First-principles data

[r2SCAN+rVV10] polar orthorhombic (Pca21) HfO2 with N on 3.12% of the anion sites and compensating vacancies on 1.56% of the O sites, clamped to the polar phase's (001) plane at 0% biaxial strain, in its own lowest orientation, Hf32O61N2 cell: effective coordination number of Hf = 6.7, mean bond length of Hf = 2.131 Å, effective coordination number of O = 3.4, mean bond length of O = 2.130 Å, effective coordination number of N = 3.8, mean bond length of N = 2.120 Å
[r2SCAN+rVV10] perovskite-phase SrHfO3 with 2 indium substituted for hafnium and 1 oxygen vacancy for every 8 formula units, lowest-energy configuration found, zero stress, space group Pm (remark: not checked against measurements): effective coordination number of Hf = 6, largest displacement of Hf from its ideal site = 0.04 Å, mean bond length of In = 2.093 Å, shortest bond of In = 2.027 Å, effective coordination number of In = 5, largest displacement of In from its ideal site = 0.10 Å